Calculated properties

formula  symmetry  system  method  remark  result
amorphous InGaZnO4  -  O atom (bonded to 1 In and 2 Ga; 3.67 Å from the defect) at an O vacancy (charge +2; the missing O was bonded to 1 In, 2 Ga and 1 Zn; nearest metals Ga at 2.3 Å, In at 2.4 Å, Ga at 2.5 Å, Ga at 2.8 Å and Zn at 2.9 Å)  HSE06 on r2SCAN geometries  such values missed their lab check; a learned potential made the glass  quadrupole coupling C_Q of ¹⁷O 6.21 MHz
the reaction SiClN(CH3)2* → N(CH3)2* + SiCl* on Si-terminated PtSi(011) (axes b < a < c)  -  -  harmonic transition-state theory on RPBE//rev-vdW-DF2  -  log10 of the forward rate constant in s⁻¹ (200 °C) 6.9; log10 of the forward rate constant in s⁻¹ (300 °C) 8.0; log10 of the forward rate constant in s⁻¹ (400 °C) 8.8; log10 of the backward rate constant in s⁻¹ (300 °C, per site at unit coverages) 4.7
tetragonal ZrO$_{2}$ in P42/nmc with Al at 3.12% and Gd at 3.12% of the cation sites and O vacancies at 1.56% of the O sites for charge neutrality  -  fully relaxed Zr$_{30}$AlGdO$_{63}$ supercell, one special quasi-random structure  r2SCAN+rVV10  not checked against measurements  shortest edge of the pseudocubic cell 5.086 Å; middle edge of the pseudocubic cell 5.087 Å; longest edge of the pseudocubic cell 5.194 Å
molybdenite (MoS$_{2}$)  P6$_{3}$/mmc, hexagonal  nearest-neighbor H$_{\mathrm{i}}$–H$_{\mathrm{i}}$ pair, 2H polytype, at the measured lattice, charge 0, Ci symmetry, local vibrational mode: the 2nd highest of 4, mainly a rattling of the whole H2 molecule  PBEsol  -  harmonic wavenumber 658 cm-1
amorphous HfO$_{2}$ surface bearing 6.7 OH groups per nm²  -  H2O adsorbed on a full inhibitor layer of acetylacetone (enol) (bound by Hacac + OH* → C5H7O2* + H2O; 3.3 per nm²), 1.19 nm² supercell  transition-state theory on r2SCAN+rVV10  this method missed its lab check on layers' densities and losses; one patch of a glass that a learned potential made  Arrhenius activation energy of molecular desorption (250 °C) 0.81 eV; log10 of the prefactor of molecular desorption in s⁻¹ (250 °C) 16.1; log10 of the rate constant of molecular desorption in s⁻¹ (150 °C) 6.4; log10 of the rate constant of molecular desorption in s⁻¹ (250 °C) 8.3; log10 of the rate constant of molecular desorption in s⁻¹ (350 °C) 9.5; log10 of the rate constant of molecular desorption in s⁻¹ (450 °C) 10.4
the gas-phase dissociative ionization e⁻ + Nb(SiH3)F4 → Nb(SiH3)F3⁺ + F + 2 e⁻  -  -  ωB97M-V//ωB97X-D3(BJ)  not checked against measurements; a ground state's spin is unsure  thermochemical threshold energy at 0 K 13.07 eV
Y-doped wurtzite AlN with Y on 16.7% of cation sites  -  (0001) film, ε$_{xx}$ = ε$_{yy}$ = -3%, single SQS cell (Al$_{40}$Y$_{8}$N$_{48}$)  r2SCAN+rVV10  not checked against measurements  static permittivity perpendicular to c (at fixed strain) 8.95; static permittivity along c (at fixed strain) 10.56
short-circuited metal-ferroelectric-metal capacitor with (001)-oriented Pca21 Hf$_{0.5}$Zr$_{0.5}$O$_{2}$ and RhAl(110) electrodes  -  8 cation planes thick, ordered alloy, CsCl-type RhAl strained to fit the film, abrupt single-domain model, polarization counted from cubic fluorite, polarized from bottom to top, with one O vacancy in the outermost layer at the bottom interface, one per 79 Å², neutral cell, planes counted from the interface that the polarization points away from  r2SCAN+rVV10  not checked against measurements  mean cation Bader charge in cation plane 7 2.67 e; mean cation Bader charge in cation plane 8 2.41 e
amorphous In-Ga-Zn oxide (In:Ga:Zn = 10:1:1)  -  O atom (bonded to 3 In; 2.86 Å from the defect) at an O vacancy holding one H (charge +1; as H on metal; the missing O was bonded to 3 In; nearest metals In at 2.1 Å, In at 2.2 Å, In at 2.3 Å, In at 3.5 Å and In at 3.8 Å)  r2SCAN  such values missed their lab check; a learned potential made the glass  quadrupole coupling C_Q of ¹⁷O 5.89 MHz; field-gradient asymmetry η 0.27
clean α-Al$_{2}$O$_{3}$(0001) surface  -  Si atom (bonded to 4 O) of intact adsorbed Si(OEt)4, adsorption density 0.73 nm⁻²  PBEsol ΔSCF on r2SCAN+rVV10 geometries  its lab check passed, but had no case like this  core-level Si 2p3/2 binding energy (from the vacuum level of the adsorbate-free surface, calibrated to one measured line) 108.16 eV
surface-bound S atom on a slab of NiSi(111) with Ni and Si in the top layer  -  axes b < a < c, 1.3 S atoms/nm², most stable site  rev-vdW-DF2  -  vibrational frequency of S in the fixed host (lowest of three modes) 109 cm⁻¹; vibrational frequency of S in the fixed host (middle of three modes) 214 cm⁻¹; vibrational frequency of S in the fixed host (highest of three modes) 304 cm⁻¹
I substituting for one Co atom 4.0 Å beneath the (0001) surface of ferromagnetic Co  -  -  rev-vdW-DF2  this method missed its lab check on pure metals  substitution energy (I taken from gaseous HI minus ½ H2, Co returned to ferromagnetic solid Co) 2.81 eV
gaseous AsO2(OH)  -  name: hydroxodioxoarsenic  ωB97X-D3(BJ)  -  zero-point energy 0.563 eV; lowest harmonic wavenumber 267 cm-1; highest harmonic wavenumber 3812 cm-1
alpha-quartz SiO2  P3221  interstitial O, in its lowest form at each charge  HSE06  not checked against measurements  change in formation energy at a hydrostatic volume change of -1.5% (charge 0) 50 meV; change in formation energy at a hydrostatic volume change of +1.5% (charge 0) -46 meV; change in formation energy at -2% biaxial strain in the (001) plane (charge 0) 71 meV; change in formation energy at +2% biaxial strain in the (001) plane (charge 0) -62 meV; change in formation energy at -1% strain under uniaxial stress along [100] in the most favourable orientation (charge 0) 12 meV; change in formation energy at +1% strain under uniaxial stress along [100] in the most favourable orientation (charge 0) -21 meV
a free-standing (110) film of 18 cation layers cut from anatase (I41/amd) TiO2  -  bare  r2SCAN+rVV10  not checked against measurements  surface stress along the cell's 5.34 Å edge (positive if tensile) -1.22 N/m; surface stress perpendicular to the cell's 5.34 Å edge (positive if tensile) 0.75 N/m; magnitude of the shear surface stress along the cell's 5.34 Å edge 1.03 N/m
adsorbate-free Si(100) with p(2×2) dimer buckling  -  B2H6 adsorbed, surface cell area 1.18 nm², p = 10 Pa  transition-state theory on optB88-vdW//r2SCAN+rVV10  not checked against measurements  log10 of the equilibrium fractional coverage by the intact molecule, ignoring reactions (250 °C) -7.3
dissociative electron capture by gaseous GeBr$_{4}$ to give GeBr$_{3}$ + Br⁻  -  -  B2GP-PLYP-D3(BJ)//ωB97X-D3(BJ)  not checked against measurements  thermochemical threshold energy at 0 K -0.17 eV
AlH(iPr-amd) adsorbed on Al/Co-terminated CoAl(110)  -  iPr-amd: N,N'-diisopropylacetamidinate  rev-vdW-DF2  this method missed its lab check  formation energy (against Al(s), CH4(g), NH3(g) and H2(g)) 2.96 eV
unsupported (110) nanosheet of 5 cation layers taken from cubic rock-salt GaN (Fm-3m)  -  zero adsorbate coverage  r2SCAN+rVV10  not checked against measurements; it may have no barrier to the lower form; only metastable  mean cation Bader charge in cation layer 1 (counted from the surface, mean of both faces) 1.42 e; mean cation Bader charge in cation layer 2 (counted from the surface, mean of both faces) 1.70 e; mean cation Bader charge in cation layer 3 (counted from the surface, mean of both faces) 1.72 e
gas-phase dissociative ionization e⁻ + AlH2(OEt) → AlH(OEt)⁺ + H + 2 e⁻  -  -  CCSD(T)//ωB97X-D3(BJ)  not checked against measurements  thermochemical threshold energy at 0 K 10.32 eV
the gas-phase reaction GaMe2(NEt2) → GaMe(NEt2) + Me  -  -  PBE0-D3(BJ)  not checked against measurements  bond dissociation enthalpy at 298 K 311.6 kJ/mol; reaction entropy at 298 K and 1 bar 160 J/(mol K)
3-layer stack of WSi2N4 in AbBcBbA CaAbAaC AbBcBbA stacking  -  stacking notation starts at the bottom, capitals mark anions  r2SCAN+rVV10  not checked against measurements  share of the conduction band minimum on layer 2 from the bottom 0.00 %; share of the conduction band minimum on layer 3 from the bottom 50 %
[Ru(HS)(H$_{2}$O)$_{5}$]²⁺ complex in water  -  octahedral, doublet; ligand, in any protonation state: sulfide  B3LYP-D4/C-PCM with no outer waters  -  bond length from Ru to HS 2.251 Å; shortest bond length from Ru to water 2.072 Å; longest bond length from Ru to water 2.174 Å
pair of neutral As and Rb atoms in vacuum  -  lowest state found, referenced to the free atoms  scalar-relativistic LDA  not checked against measurements  interaction energy (1.3 Å apart) 45.00 eV; interaction energy (1.4 Å apart) 29.91 eV; interaction energy (1.5 Å apart) 19.81 eV; interaction energy (1.6 Å apart) 13.05 eV; interaction energy (1.8 Å apart) 5.502 eV; interaction energy (2 Å apart) 2.102 eV